When Si: the Si(001) surface with 1 Cl, 3 Ge and 2 Si added, structure c558c4 is calculated with r2SCAN, the energy relative to the starting structure is -2.30 eV.
We ran PBEsol on HfO2: polar orthorhombic HfO2 with 1 La, 1 O, 1 Y and 2 H added, and 2 Hf removed, in charge state −2, structure 31872a and found that its energy relative to the starting structure is -1.66 eV.